First-principles data

Calculations on Zr2MoRh (P4/mmm) with RPA@r²SCAN yield a formation energy of -0.4 eV/atom.